1. MnFePtNi (R3m): DFT (PBEsol) (remark: not the ground state) degree of spin polarisation around EF -8.45 %, highest spin magnetic moment among all atomic sites 3.086 μ_B
2. FeCoB2 (Pmn21): AM05 (remark: doubtful: the average over energy may be far from the value at the Fermi level itself, and can even change the other way) degree of spin polarisation around EF -50.47 %
3. IrNiPtCu3 (P3m1), 2 + 2 superlattice: DFT (PBE) degree of spin polarisation around EF -17.65 %